| Formula | Case | Method | Remark | Transition level below conduction band (+1/-1) [eV] |
|---|---|---|---|---|
| fluorine-on-oxygen substitutional defect in Ga2O3 (amorphous) | O site, originally CN = 3 with r(O–Ga) = 1.81, 1.89, 1.90 Å | HISS | a learned potential made the glass; not checked against measurements; one site in one model; the ion has left its site, so it's more like an interstitial near a neutral vacancy | 0.55 |